DFT results

Within PBE, hexagonal LaBeAl (P-6m2) is found to have a ΔE_f of -0.12 eV atom⁻¹.
tetragonal Cs4TlIBr4 (I4/m) was studied in PBE, where its ΔE_f equals -1.57 eV atom⁻¹.
trigonal Mn3FeSb4 (P-3m1) was studied in PBE, where its ΔE_f equals 0.01 eV atom⁻¹.
Within r²SCAN+rVV10, Ca4Ni3C18 (P-3m1) is found to have a ΔE_f of -0.06 eV atom⁻¹.
Within r²SCAN+rVV10, monoclinic PbLuCuS3 (P2_1/m) is found to have a ΔE_f of -1.27 eV atom⁻¹.
C15b MgCu4Sn was studied in PBE, where its ΔE_f equals -0.13 eV atom⁻¹.
trigonal Hg2WS2 (P3m1) was studied in r²SCAN+rVV10, where its ΔE_f equals -0.52 eV atom⁻¹.
Ti5S8 (P-3m1) (no spin) was studied in r2SCAN, where its ΔE_f equals -1.60 eV atom⁻¹.
Within r2SCAN, orthorhombic LaMgSn (Pnma) (non-spin-polarized) is found to have a ΔE_f of -0.69 eV atom⁻¹.
cubic YZrMn4 (F-43m) was studied in r2SCAN, where its ΔE_f equals -0.06 eV atom⁻¹.
Within PBE, orthorhombic Li5CuO2(O2)3 (Amm2) is found to have a ΔE_f of -1.09 eV atom⁻¹.
hexagonal Ni2ZrSb (P6_3/mmc) was studied in r2SCAN, where its ΔE_f equals -0.59 eV atom⁻¹.
orthorhombic LiBaVS4 (I222) was studied in PBE, where its ΔE_f equals -1.34 eV atom⁻¹.
Within r²SCAN+U, cubic NiReF6 (Fm-3m) is found to have a ΔE_f of -2.29 eV atom⁻¹.
YMoO4 (I41/a) was studied in r²SCANh, where its ΔE_f equals -2.91 eV atom⁻¹.
trigonal ZrOSe (P-3m1) was studied in HSE06+D3, where its ΔE_f equals -2.32 eV atom⁻¹.